First-principles data

a single Ru adatom on Cu(100) with Mo in a quarter of its top layer was studied in DFT-PBEsol (remark: not checked against measurements; the added element's arrangement is assumed), where its lowest hopping diffusion barrier equals 1.078 eV and its adatom–surface atom exchange barrier, Eex equals 0.831 eV.

a single W adatom on a 2-ML pseudomorphic Nb film on W(110) was studied in r2SCAN+rVV10 (remark: not checked against measurements; the added element's arrangement is assumed), where its lowest hopping diffusion barrier equals 0.372 eV.